gaseous MnH(CO)5⁻, doublet, anion of: pentacarbonylhydridomanganese by ωB97X-D3(BJ) => largest carbon–manganese–hydrogen bond angle 175 °